At the ωB97X-D3(BJ) level, gaseous WCl5(NHtBu) (name: (tert-butylamido)pentachlorotungsten) shows a Hirshfeld charge on W of 0.59 e, a lowest Cl Hirshfeld atomic charge of -0.15 e, a most positive Hirshfeld charge on a single Cl atom of -0.06 e and a Hirshfeld partial charge on the NHC(CH3)3 group of 0.08 e.